Computed values

At the GFN1-xTB (tight binding) level, tetragonal PbGeSi$_4$N$_8$ (I-4, #82) shows a V/N of 11.6 Å³ per atom.